DFT results

With DFT-r2SCAN, we obtain for MgAl₂O₄ spinel an energy offset between the first and second valence bands of 0.00 eV. Calculations on MgMo₂O₇ [#4] with DFT-r2SCAN yield an energy offset between the first and second valence bands of 0.00 eV. Calculations on AgAsS₂ [#15] with DFT-r2SCAN yield an energy offset between the first and second valence bands of 0.08 eV. With r²SCAN+rVV10, we obtain for K₂NaNbSe₄ [#121] an energy offset between the first and second valence bands of 0.00 eV. Calculations on C₃₃H₂₀ [#82] with r²SCAN+rVV10 yield an energy offset between the first and second valence bands of 0.00 eV. Calculations on K₆SnBr₈ [#148] with r²SCAN+rVV10 yield an energy offset between the first and second valence bands of 0.74 eV. With r²SCAN+rVV10, we obtain for KGaHfCl₆ [#163] an energy offset between the first and second valence bands of 0.37 eV. Calculations on BaSrAsI [#160] with r²SCAN+rVV10 yield an energy offset between the first and second valence bands of 0.00 eV. With r²SCAN+rVV10, we obtain for Sr₂TeCl₂ [#164] an energy offset between the first and second valence bands of 0.00 eV. With r²SCAN+U, we obtain for La₂ZnNiO₆ [#12] an energy offset between the first and second valence bands of 0.00 eV. With DFT-r2SCAN, we obtain for NdP3O9 [C2221] an energy offset between the first and second valence bands of 0.00 eV. With DFT-r2SCAN, we obtain for CaMgGe [#62] an energy offset between the first and second valence bands of 0.04 eV.